Computed values

When the La-Ag-Ga-Al compound La2AgGa3Al4 (P-4m2) is calculated with r²SCAN (remark: metallic, and in good metals electrons carry most of the heat), the K/G is 1.75, the longitudinal acoustic velocity is 4.94 km/s, the shear sound velocity is 2.82 km/s, the mean acoustic wave velocity is 3.13 km/s, the Debye temperature θ_D is 340 K and the κ_min is 0.79 W m⁻¹ K⁻¹. We ran r2SCAN shifted to the HSE06 gap on francium potassium cobalt oxide (FrK2CoO2) (I4/mmm) and found that its zero-frequency electronic refractive index is 1.97, its optical permittivity ε_opt is 3.87, its index of refraction n for 589 nm light is 2.11, its long-wavelength refractive-index anisotropy is 0.181, its birefringence at 589 nm is 0.329 and its direct-transition absorption onset at α = 1 × 10⁴ cm⁻¹ is 2.49 eV. When Mg5Ga4Al4 (I4/m) is calculated with r²SCAN, the mean Bader charge on magnesium atoms is 1.50 e, the mean Bader charge on gallium atoms is -2.43 e and the mean Bader charge on aluminum atoms is 0.56 e. We ran r2SCAN+rVV10 on AuSO4 (gold(II) sulfate) (P-1) and found that its elastic constant C24 is -6.6 GPa, its elastic constant C25 is 5.0 GPa, its elastic constant C26 is 1.5 GPa, its elastic constant C34 is -10.7 GPa, its elastic constant C35 is 9.2 GPa and its elastic constant C36 is -10.8 GPa. When SrCa3O4 (Pm-3m) is calculated with r²SCAN, the ΔE(VB1–VB2) is 0.00 eV. When lanthanum copper oxide (La2Cu2O5) (Pbam) is calculated with r²SCAN, the energy offset ΔE to the next same-spin valence band is 0.00 eV. When the Zr-Ga compound Zr2Ga (I4/mcm) is calculated with r²SCAN, the absorption cross section per unit volume of a small sphere in water from 400 to 700 nm is 18 μm²/μm³ and the absorption cross section per unit volume of a small sphere in water from 700 to 1350 nm is 6.8 μm²/μm³. We ran r²SCAN on BaFe2As2 (I4/mmm) and found that its absorption cross section per unit volume of a small sphere in water from 400 to 700 nm is 16 μm²/μm³ and its absorption cross section per unit volume of a small sphere in water from 700 to 1350 nm is 2.7 μm²/μm³. When strontium bismuth antimonide (Sr8Bi2Sb3) (Cmmm) is calculated with r2SCAN+rVV10, the magnetisation μ_0M is 0.012 T and the spin polarization at the Fermi level is 23 %. We ran r²SCAN on yttrium cobalt gallium germanide (Y3CoGa3Ge2) (P-62m) and found that its Y 4d PDOS at E_F (states/eV/Y atom) is 0.38, its Co 3d PDOS at E_F (states/eV/Co atom) is 0.54, its Ga 4s PDOS at E_F (states/eV/Ga atom) is 0.028, its Ga 4p PDOS at E_F (states/eV/Ga atom) is 0.13, its Ge 4s PDOS at E_F (states/eV/Ge atom) is 0.019 and its Ge 4p PDOS at E_F (states/eV/Ge atom) is 0.087. We ran r²SCAN on zirconium nitride (Zr6N) (P-31m) and found that its Zr 4d PDOS at E_F (states/eV/Zr atom) is 0.87 and its N 2p PDOS at E_F (states/eV/N atom) is 0.065. When zinc manganese tin oxide (ZnMnSnO4) (P4122) is calculated with r2SCAN+U, the cell volume per atom is 12.1 Å^3/atom.